Within PBEsol, NaYSeTe (space group R3m) is found to have a hole effective mass (harmonic mean over directions) of 0.362 m₀, a Voigt–Reuss–Hill shear modulus of 22.59 GPa, an E_Hill of 56.11 GPa, a C11 of 78.15 GPa and a C12 of 21.06 GPa.